Calculated properties

ThWO7Te (P2_1/c, No. 14) / DFT (r2SCAN) / bulk over shear modulus 2.28 / longitudinal sound speed 4.47 km/s / transverse sound speed 2.35 km/s / mean sound speed 2.63 km/s / Debye temperature 328 K / minimum lattice thermal conductivity 0.90 W/(m K)
Al3AuNi4 (P4/mmm, No. 123) / DFT (r2SCAN) / nearest neighbours (Ni–Al) 2.44 Å / nearest neighbours (Ni–Au) 2.63 Å
FeMnGe (Pmmn, No. 59) / DFT (r2SCAN) / bulk modulus 115 GPa
Er2DyCs3Se6 (C2/m, No. 12) / r²SCAN+rVV10 shifted to the HSE06 gap (remark: 4f levels left out) / onset of direct absorption at 1 per μm 3.36 eV / calculated onset above band gap 0.79 eV / onset of direct absorption at 10 per μm 3.45 eV / direct absorption at 589 nm 0.00 per μm / efficiency of an ideal solar cell 0.5 μm thick by direct absorption 1.4 %
SrPd5As2 (Immm) / DFT (r2SCAN) / mean Bader charge (Sr) 1.44 e / mean Bader charge (Pd) -0.24 e / mean Bader charge (As) -0.13 e
La4B3C4 (P2/m) / DFT (r2SCAN) / electrons per atom (filled shells, La 5d) 1.8 / electrons per atom (filled shells, La 4f) 0.2 / band centre from the Fermi level (filled shells, La 4f) -2.14 eV / electrons per atom (filled shells, B 2p) 2.3 / electrons per atom (filled shells, C 2p) 3.3 / band centre from the Fermi level (filled shells, C 2p) -2.92 eV
tetragonal TiMg2O4 / DFT (r2SCAN) / mean Bader charge (Mg) 1.75 e / mean Bader charge (Ti) 2.34 e / mean Bader charge (O) -1.46 e
Li2Fr2GeO4 (P-1, No. 2) / DFT (r2SCAN) / distance to the next valence band 0.01 eV
FeSrF5 (C2/c, No. 15) / r²SCAN+U / electron density of states mass 40 m_e / effective density of conduction states at 300 K 6.4e+21 per cm³ / distance to the next conduction band of its spin 0.13 eV / hole mass 8.6 m_e / hole density of states mass 16 m_e / effective density of valence states at 300 K 1.6e+21 per cm³
Sc6CN2 (C2/m, No. 12) / DFT (r2SCAN) / resistivity times mean free path along worst axis 72.8 ×10⁻¹⁶ Ω m²
BaSrTiSe4 (P21/m) / r²SCAN+rVV10 / hole mass (along b) 0.41 m_e / hole mass (at 10° from c) 3.1 m_e / hole mass (at 10° from the normal to the bc plane) 8.4 m_e
In5RhYb (P4/mmm, No. 123) / DFT (r2SCAN) / states at the Fermi level 0.37 per eV per atom
Pd2PtZn (P4/mmm) / DFT (r2SCAN) / permittivity at 633 nm (ε1) -10 / permittivity at 633 nm (ε2) 21
CoSc2Si2 (C2/m, No. 12) / DFT (r2SCAN) / elastic constant (C44) 89.1 GPa / elastic constant (C55) 78.9 GPa / elastic constant (C66) 96.5 GPa / elastic constant (C15) 1.2 GPa / elastic constant (C25) -0.6 GPa / elastic constant (C35) 5.2 GPa
K2NaBP2 (C2/m) / r²SCAN+rVV10 shifted to the HSE06 gap / refractive index at 589 nm (along b) 2.03 / refractive index at 589 nm (perpendicular to the ab plane) 2.48 / refractive index at 589 nm (along a) 2.68
ordered Mg1.5Zn3.5Cu (R-3m, No. 166) / DFT (r2SCAN) / volume 15.3 Å³/atom